First-principles data

Q: What does DFT (PBEsol) give for Zn2CdHgS3Se (Pm)?
A: The electron band mass is 0.08 m0.

Q: What does MS0 give for Nb2TiMo (Fm-3m) (lattice fixed to that of Nb2WMo)?
A: The density of electronic states g(E) within roughly 0.2 eV on either side of the Fermi level is 1.423 states/eV per atom and the average vF is 4.567 10⁵ m/s.

Q: What does DFT (PBEsol) give for HfPtCuIn (F-43m)?
A: The ΔEf is -0.6 eV per atom.

Task: estimate the HSEsol result for Cs2KMoBrF5 (I4mm).
Answer: net magnetic moment μ 0.3 μB/atom

Task: estimate the DFT (r2SCAN) result for FeCoAl2 (Fm-3m) (at 10 GPa).
Answer: cell volume per atom 11 Å3/atom

Task: estimate the DFT (PBEsol) result for InAlSTe (Pm).
Answer: average electronic part of the relative permittivity 13.55 and isotropically averaged refractive index n(λ → ∞) 3.681

Task: estimate the DFT (r2SCAN) result for Fr2HfF6 (P-3m1).
Answer: total (electronic + ionic) dielectric constant 8

Q: What does RPA@r2SCAN give for InSbO2 (R-3m)?
A: The ΔEf is -1.3 eV per atom.

Q: What does DFT (r2SCAN) give for B4PAsSb2 (I-42m) (+3% biaxial strain in the (001) plane, other dimensions held)?
A: The strain energy is 24.28 meV/atom and the mean in-plane stress (negative in compression) is 8.030 GPa.

Task: estimate the optB86b-vdW result for SrPdAg4 (F-43m).
Answer: density of electronic states g(E) within roughly 0.2 eV on either side of the Fermi level 0.238 states/eV per atom

Task: estimate the GFN1-xTB (tight binding) result for PbSi4C5 (I-4).
Answer: lowest zone-centre optic mode frequency (negative when imaginary) 160.2 cm⁻¹

Q: What does DFT (PBEsol) give for Zn6SSe2Te3 (P3m1) (remark: without LO-TO splitting)?
A: The highest-frequency Γ mode without LO–TO splitting is 309 cm⁻¹.

Q: What does DFT (r2SCAN) give for Hf3Cu (P4/mmm)?
A: The ΔEf is -0.1 eV per atom.

Q: What does mBEEF give for Sr4PbSe5 (I4/m)?
A: The electron band mass is 0.25 m0.

Task: estimate the vdW-DF2 result for MgNi2Ga (P4/mmm).
Answer: computed band gap 0.0 eV

Q: What does PET-OMAD-S (machine-learned potential) give for Cu2Ga3 (P-3m1) (lattice fixed to that of Cu2Al3) (remark: without LO-TO splitting)?
A: The highest-frequency Γ mode without LO–TO splitting is 232 cm⁻¹.

Task: estimate the DFT (r2SCAN) result for CaCo2P2 (I4/mmm).
Answer: lowest zone-centre optic mode frequency (negative when imaginary) 199.1 cm⁻¹

Q: What does r2SCAN-L give for Ti2CrN (R-3m) (lattice fixed to that of Zr2CrN)?
A: The net magnetic moment μ is 1.1 μB/atom.

Q: What does TM give for NaK2Cl3 (I4/mmm)?
A: The ΔEf is -2.0 eV per atom.

Task: estimate the DFT (PBEsol) result for Ta4CuAgAl6 (C2/m).
Answer: B0 154 GPa

Task: estimate the hybrid DFT (HSE06) result for KNa2TlBrCl3 (Pm) ((001) plane strained biaxially by -3%).
Answer: maximum first-shell Br–neighbour separation r_max 3.235 Å and out-of-plane strain ε⊥ for the (001) orientation 2.600 %

Task: estimate the DFT (r2SCAN) result for rubidium hydrosulfide (P21/m).
Answer: total (electronic + ionic) dielectric constant 6

Task: estimate the DFT (r2SCAN) result for Li2Ca2BrCl5 (P1).
Answer: theoretical density 2.408 g/cc, average distance from each atom to its closest neighbor 2.538 Å, lattice parameter a 6.713 Å, lattice constant b 6.748 Å, unit cell dimension c 7.201 Å and average distance d_avg from Cl to the 4 nearest atoms 2.700 Å

Task: estimate the DFT (r2SCAN) result for ZnTiIrGa (F-43m).
Answer: cell volume per atom 14 Å3/atom